| Crystal | Symmetry | System | Functional | Result |
|---|---|---|---|---|
| Ge<sub>15</sub>IrO<sub>48</sub>SbSn<sub>7</sub> | P1 | - | r2SCANh | atomic volume 13.2 Å³/atom |
| Hf<sub>3</sub>O<sub>8</sub>Si | I-42m | Nb-on-Hf substitution (Nb<sub>Hf</sub>) | the study of a defect in HSE06 (on r2SCAN's structures) | dopant donor level below the CBM (HSE06) 2.64 eV; defect acceptor ionization energy E<sub>A</sub> − E<sub>V</sub> calculated with HSE06 4.41 eV; distance of the deepest charge transition level from the closer band edge, calculated with HSE06 2.64 eV |